Simulation summary

Calculations on anatase-phase TiO₂ with 2 Mg substituted for Ti and 2 O atoms removed in a cell of 8 formula units (space group P21, fully optimized lattice, most stable atomic arrangement found) with DD-PBE0 on r2SCAN+rVV10 geometries (remark: not checked against measurements; the anatase cell is probably only metastable; the anatase cell is partly reconstructed) yield a theoretical E_gap of 5.31 eV.
Calculations on the BN monolayer supported on a polar α-In₂Se₃-like Al₂Se₃ monolayer (√7×√7 on √3×√3 cells, rotated by 11°, the polar layer strained to fit, the polar layer's dipole towards BN, which lies on its fourfold side) with optB86b-vdW (remark: not checked against measurements) yield a theoretical E_gap of 1.64 eV.
With HSE06 on r2SCAN+rVV10 geometries, we obtain for zinc-blende-type AlN alloyed with Zn and W at cation fractions of 25% and 8.33%, respectively (unstressed, disorder represented by a single Al₃₂Zn₁₂W₄N₄₈ quasirandom cell) (remark: this method missed its lab check) a theoretical E_gap (counting any defect levels) of 1.99 eV.
Calculations on layered hexagonal (held flat) AlN with Zn on 16.7% of the cation sites and Ti on 16.7% of the cation sites (stress-free, one quasi-random Al32Zn8Ti8N48 cell) with r²SCAN (remark: the same calculation in HSE06 missed its lab check) yield a theoretical E_gap (counting any defect levels) of 0.37 eV.
Calculations on polar orthorhombic (Pca21) ZrO₂ with Gd on 3.12% of the cation sites and F on 1.56% of the anion sites (no applied stress, Zr₃₁GdO₆₃F quasirandom supercell (one configuration), homogeneous reversal via polar-spacer layer interchange) with HSE06 on r2SCAN+rVV10 geometries (remark: 4f levels left out) yield a theoretical E_gap (at the transition state) of 5.77 eV.
Calculations on wurtzite ZnO with Mg on 50% of the cation sites, with the dopants filling whole columns along c (stress-free, Zn24Mg24O48 cell, uniform polarization reversal through the layered hexagonal structure) with HSE06 on r2SCAN+rVV10 geometries yield a theoretical E_gap (at the transition state) of 3.72 eV.
With HSE06 on r2SCAN+rVV10 geometries, we obtain for antipolar orthorhombic (Pbca) ZrO₂ doped with 6.25 cat.% Sc, charge-compensated by oxygen vacancies on 1.56% of the O sites (unstressed, disorder represented by a single Zr₃₀Sc₂O₆₃ quasirandom cell) (remark: not checked against measurements) a theoretical E_gap (counting any defect levels) of 4.97 eV.
With HSE06 on r2SCAN+rVV10 geometries, we obtain for Hf₀.₅Zr₀.₅O₂:Ga (12.5 cat%) in the monoclinic P21/c phase with compensating V_O on 3.12% of sites (on a (001) polar-phase template at -2% epitaxial strain, in its own energetically favored orientation, one Hf₁₄Zr₁₄Ga₄O₆₂ quasirandom configuration) (remark: not checked against measurements) a theoretical E_gap (counting any defect levels) of 5.37 eV.
With HSE06 on r2SCAN+rVV10 geometries, we obtain for Sn-doped polar orthorhombic (Pca2_1) HfO₂ with Sn on 3.12% of the cation sites and uncompensated vacancies on 1.56% of the O sites (zero external stress, single Hf₃₁SnO₆₃ SQS cell, concerted ferroelectric switching via tetragonal geometry) a theoretical E_gap (at the transition state) of 4.21 eV.
With HSE06 on r2SCAN+rVV10 geometries, we obtain for In/F co-doped SrTiO₃ perovskite (1 In replacing Ti and 1 F replacing O per 8 f.u.) (space group P1, fully optimized lattice, most stable atomic arrangement found) (remark: not checked against measurements) a theoretical E_gap of 3.62 eV.
With HSE06 on r2SCAN+rVV10 geometries, we obtain for wurtzite AlN with Zn on 8.33% of the cation sites and Si on 8.33% of the cation sites (stress-free, one quasi-random Al40Zn4Si4N48 cell, lowest unconstrained path found for polarization reversal in 48 formula units) a theoretical E_gap (at the transition state) of 4.37 eV.
With LDA, we obtain for wurtzite Al₀.₆₇Sc₀.₃₃N with 12.5% In on the cation sublattice (unstressed, disorder represented by a single Al₂₆Sc₁₆In₆N₄₈ quasirandom cell) (remark: the same calculation in HSE06 missed its lab check) a theoretical E_gap (counting any defect levels) of 3.00 eV.
With HSE06 on r2SCAN+rVV10 geometries, we obtain for lanthanum-doped Al₀.₆₇Sc₀.₃₃N, hexagonal BN-like polymorph with planarity enforced, 12.5% cation-site doping (unstressed, disorder represented by a single Al₂₆Sc₁₆La₆N₄₈ quasirandom cell) (remark: this method missed its lab check) a theoretical E_gap (counting any defect levels) of 2.31 eV.
Calculations on charge-compensated Y/Sc co-doped polar orthorhombic Hf₀.₅Zr₀.₅O₂ (Pca2_1) with Y on 3.12% and Sc on 3.12% of cation sites and vacancies on 1.56% of O sites (stress-free, one Hf₁₅Zr₁₅YScO₆₃ SQS, homogeneous ferroelectric reversal, oxygen shifting across the cation planes via the Pbcm phase) with HSE06 on r2SCAN+rVV10 geometries yield a theoretical E_gap (at the transition state) of 4.91 eV.
With r2SCAN+rVV10, we obtain for wurtzite AlN with Y on 16.7% of the cation sites (stress-free, one quasi-random Al40Y8N48 cell) (remark: the same calculation in HSE06 missed its lab check) a theoretical E_gap (counting any defect levels) of 3.88 eV.
Calculations on an antiparallel bilayer of HfS2 on GaS in AbbA BaC stacking (sites lettered from the bottom, anions in capitals, strained to a common lattice) with HSE06 on r2SCAN+rVV10 geometries (remark: not checked against measurements) yield a theoretical E_gap of 1.68 eV.
Calculations on a perovskite SrTiO₃/LaAlO₃ (001) superlattice (1 cation layers alternating with 1, no applied stress, P4bm space group) with HSE06 on r2SCAN+rVV10 geometries (remark: not checked against measurements) yield a theoretical E_gap of 3.45 eV.
Calculations on Be-doped tetragonal (P42/nmc) ZrO₂ with Be on 6.25% of cation sites and compensating vacancies on 3.12% of O sites (unstressed, disorder represented by a single Zr₃₀Be₂O₆₂ quasirandom cell) with HSE06 on r2SCAN+rVV10 geometries (remark: not checked against measurements) yield a theoretical E_gap (counting any defect levels) of 5.59 eV.
With LDA, we obtain for Ruddlesden-Popper Ba3Zr2O7 ((001) film at 0% biaxial strain, space group Cmcm) (remark: not checked against measurements; functionals give different space groups) a theoretical E_gap of 3.18 eV.
With DD-PBE0 on r2SCAN+rVV10 geometries, we obtain for perovskite SrTiO3 ((001) film at +2% biaxial strain, space group Ima2) (remark: not checked against measurements) a theoretical E_gap of 3.81 eV.
With GGA-PBEsol, we obtain for yttrium–scandium co-doped tetragonal HfO₂ (P42/nmc), on 6.25% and 6.25% of cation sites respectively, with 3.12% of O sites vacant as compensation (unstressed, disorder represented by a single Hf₂₈Y₂Sc₂O₆₂ quasirandom cell) (remark: not checked against measurements; the tetragonal cell is distorted, and is tetragonal only on average) a theoretical E_gap (counting any defect levels) of 4.19 eV.
Calculations on CaTiO₃ perovskite with 2 Nb on Ti sites and 1 calcium vacancy per 8 f.u. (space group P1, fully optimized lattice, most stable atomic arrangement found) with DD-PBE0 on r2SCAN+rVV10 geometries (remark: not checked against measurements) yield a theoretical E_gap of 3.84 eV.
With HSE06 on r2SCAN+rVV10 geometries, we obtain for a 180°-twisted PtS₂ bilayer with AbC AcB stacking (in-plane lattice strained -2% along both axes, site letters run upward, cations lowercase and anions uppercase) (remark: not checked against measurements) a theoretical E_gap of 2.06 eV.
With DD-PBE0 on r2SCAN+rVV10 geometries, we obtain for rutile-structured TiO₂ with 2 lutetium substituted for titanium and 1 missing oxygen atom per 12 formula units (most stable configuration found, stress-free, Pm symmetry) (remark: not checked against measurements; the rutile cell can't hold a distortion that may lower it; 4f levels left out) a theoretical E_gap of 3.49 eV.